DFT results

rev-vdW-DF2 run on adatom of H on free-standing monolayer MoS2 (2H) under 4% biaxial tension (remark: depends on the cell's size; not checked against measurements) finished: binding energy of the free neutral atom to the sheet (positive if bound) = 1.16 eV
HSE run on substrate-free 1L 2H-WS2 with one Ag adatom (remark: not checked against measurements) finished: binding energy of the free neutral atom to the sheet (positive if bound) = 0.23 eV
rev-vdW-DF2 run on H interstitial impurity inside a free-standing trigonal-prismatic (2H) WSe2 monolayer (remark: not checked against measurements) finished: binding energy of the free neutral atom to the sheet (positive if bound) = 1.06 eV
r2SCAN+rVV10 run on an adatom of Pt on free-standing monolayer 2H-MoTe2 (remark: the same atoms are lower as another defect; not checked against measurements) finished: binding energy of the free neutral atom to the sheet (positive if bound) = 3.64 eV